bare Ir(111), surface Ir atom (bonded to 9 Ir, and to Br of the adsorbate; 0.1 Å above the adsorbate-free surface's top heavy atom) beside intact adsorbed HBr, coverage 0.98 per nm² by r2SCAN on r2SCAN+rVV10 geometries (remark: at best metastable, as a reacted form is lower) → net Bader charge of the iridium atom in the ground state -0.01 e, Ir Bader charge (core-hole state, incl. hole charge) -0.16 e